Simulation summary

crystal	space group	case	functional	remark	result
Au3 Pd1	I4/mmm	in the unit cell of Au3Cu	EAM (force field)	-	shear modulus (VRH average) 43.32 GPa; Young's modulus E in the Hill approximation 121.4 GPa; C11 237.1 GPa; C12 189.5 GPa; C13 187.3 GPa; C33 231.2 GPa
Ta6Pd7	R-3m	-	PET-OMat-S (machine-learned potential)	-	shear modulus (VRH average) 66.71 GPa; Young's modulus E in the Hill approximation 179.9 GPa; C11 307.2 GPa; C12 155.9 GPa; C13 124.0 GPa; C33 355.9 GPa
In3 Li1 Sb2 Te2	P-4m2	-	PET-MAD-S 1.6 (machine-learned potential)	-	shear modulus (VRH average) 15.77 GPa; Young's modulus E in the Hill approximation 40.67 GPa; C11 63.28 GPa; C12 14.07 GPa; C13 24.59 GPa; C33 39.87 GPa
Co1 Fe1 Se3	Cmc2_1	-	SevenNet-l3i5 (machine-learned potential)	-	shear modulus (VRH average) 49.97 GPa; Young's modulus E in the Hill approximation 131.9 GPa; Poisson's ratio (Hill) 0.319; longitudinal sound velocity vl (polycrystalline) 5.086 km s⁻¹; transverse elastic wave velocity in the polycrystal 2.620 km s⁻¹; Debye temperature derived from elastic moduli 346.3 K
Al3 P3 S3 Sc2	Pmm2	-	PET-OMat-S (machine-learned potential)	-	shear modulus (VRH average) 11.07 GPa; Young's modulus E in the Hill approximation 30.40 GPa; Poisson's ratio (Hill) 0.373; longitudinal sound velocity vl (polycrystalline) 4.943 km s⁻¹; transverse elastic wave velocity in the polycrystal 2.223 km s⁻¹; Debye temperature derived from elastic moduli 257.9 K
MnTcF6	Fm-3m	spins ferromagnetic	DFT (PBEsol)	-	shear modulus (VRH average) 28.09 GPa; Young's modulus E in the Hill approximation 75.58 GPa; C11 179.6 GPa; C12 32.55 GPa; C44 12.79 GPa; maximum local spin moment 4.475 Bohr magnetons
MgZn4SeTe4	R3m	-	PET-OMat-S+D3(BJ) (machine-learned potential)	-	shear modulus (VRH average) 18.83 GPa; Young's modulus E in the Hill approximation 49.81 GPa; C11 76.80 GPa; C12 32.93 GPa; C13 28.23 GPa; C33 89.27 GPa
InAl5P5Sb	Cm	-	MACE-MPA-0 (machine-learned potential)	-	shear modulus (VRH average) 38.37 GPa; Young's modulus E in the Hill approximation 99.91 GPa; Poisson's ratio (Hill) 0.302; Vickers hardness (empirical model) 5.793 GPa; longitudinal sound velocity vl (polycrystalline) 6.524 km s⁻¹; transverse elastic wave velocity in the polycrystal 3.474 km s⁻¹
Cr1 La1 Ru1 Si2	I-4m2	-	PET-OMat-S (machine-learned potential)	-	shear modulus (VRH average) 63.18 GPa; Young's modulus E in the Hill approximation 159.4 GPa; C11 190.1 GPa; C12 73.11 GPa; C13 83.74 GPa; C33 144.9 GPa
Cu4 Mg1 P2	R-3m	-	SevenNet-0 (machine-learned potential)	-	shear modulus (VRH average) 15.53 GPa; Young's modulus E in the Hill approximation 44.54 GPa; C11 181.5 GPa; C12 135.7 GPa; C13 73.67 GPa; C33 131.6 GPa
Co5 P2 Y2	P4/mmm	-	PET-OMat-S (machine-learned potential)	-	shear modulus (VRH average) 78.35 GPa; Young's modulus E in the Hill approximation 194.0 GPa; C11 228.7 GPa; C12 64.49 GPa; C13 82.88 GPa; C33 194.3 GPa
Pd4 Ti3	I4/mmm	-	EAM (force field)	doubtful: the cell is unstable against strain in DFT	shear modulus (VRH average) 28.06 GPa; Young's modulus E in the Hill approximation 79.00 GPa; C11 146.8 GPa; C12 143.8 GPa; C13 138.9 GPa; C33 149.3 GPa
Pd1 Rb2 S2	Cmc2_1	-	PET-OMat-S (machine-learned potential)	-	shear modulus (VRH average) 11.19 GPa; Young's modulus E in the Hill approximation 29.90 GPa; Poisson's ratio (Hill) 0.336; longitudinal sound velocity vl (polycrystalline) 3.346 km s⁻¹; transverse elastic wave velocity in the polycrystal 1.662 km s⁻¹; Debye temperature derived from elastic moduli 182.9 K
Cr1 Fe5 Zn2	I4/mmm	-	PET-OMat-S (machine-learned potential)	-	shear modulus (VRH average) 52.30 GPa; Young's modulus E in the Hill approximation 133.1 GPa; C11 135.1 GPa; C12 102.0 GPa; C13 76.77 GPa; C33 111.8 GPa
Al1 Nb3 Ru4	R-3m	-	DFT (PBEsol)	-	shear modulus (VRH average) 54.62 GPa; Young's modulus E in the Hill approximation 152.8 GPa; C11 368.0 GPa; C12 204.6 GPa; C13 186.9 GPa; C33 372.3 GPa
C3H5AuClN	P2_1/m	-	rVV10	-	shear modulus (VRH average) 4.43 GPa; Young's modulus E in the Hill approximation 11.95 GPa; Poisson's ratio (Hill) 0.348
Ga3 Ge2 Mg3 Pt1	P-62m	-	PET-MAD-S 1.6 (machine-learned potential)	-	shear modulus (VRH average) 22.62 GPa; Young's modulus E in the Hill approximation 61.38 GPa; C11 95.82 GPa; C12 52.30 GPa; C13 56.39 GPa; C33 129.1 GPa
Cl3 Si1	R-3	-	r²SCAN+D3(BJ)	-	shear modulus (VRH average) 4.71 GPa; Young's modulus E in the Hill approximation 11.86 GPa; C11 17.55 GPa; C12 4.24 GPa; C13 2.29 GPa
CoAlSi	Pnma	-	PET-OMat-S (machine-learned potential)	-	shear modulus (VRH average) 76.16 GPa; Young's modulus E in the Hill approximation 191.6 GPa; Poisson's ratio (Hill) 0.258; longitudinal sound velocity vl (polycrystalline) 7.088 km s⁻¹; transverse elastic wave velocity in the polycrystal 4.048 km s⁻¹; Debye temperature derived from elastic moduli 561.4 K
Au1 Zn5	P2_1/m	-	PET-OMat-S (machine-learned potential)	-	shear modulus (VRH average) 17.06 GPa; Young's modulus E in the Hill approximation 47.13 GPa; Poisson's ratio (Hill) 0.381; longitudinal sound velocity vl (polycrystalline) 3.104 km s⁻¹; transverse elastic wave velocity in the polycrystal 1.361 km s⁻¹; Debye temperature derived from elastic moduli 182.6 K
MnPtSe4	C2/m	-	r²SCAN+rVV10	-	shear modulus (VRH average) 21.02 GPa; Young's modulus E in the Hill approximation 53.21 GPa; maximum local spin moment 3.482 Bohr magnetons; Poisson's ratio (Hill) 0.266
Co1 Ir6 Ru1	P4/mmm	-	PET-OMat-S (machine-learned potential)	-	shear modulus (VRH average) 198.7 GPa; Young's modulus E in the Hill approximation 487.2 GPa; C11 497.7 GPa; C12 194.9 GPa; C13 196.9 GPa; C33 497.1 GPa
Mg1 Rb2 S4 Zn2	C2/m	-	DFT (PBEsol)	-	shear modulus (VRH average) 20.73 GPa; Young's modulus E in the Hill approximation 52.26 GPa; Poisson's ratio (Hill) 0.261; longitudinal sound velocity vl (polycrystalline) 4.173 km s⁻¹; transverse elastic wave velocity in the polycrystal 2.374 km s⁻¹
Ca3Ta2O3Se4	P63	on the lattice of Ca3Ta2O3S4	SevenNet-l3i5 (machine-learned potential)	-	shear modulus (VRH average) 23.23 GPa; Young's modulus E in the Hill approximation 63.11 GPa; C11 94.14 GPa; C12 60.96 GPa; C13 59.90 GPa; C33 123.8 GPa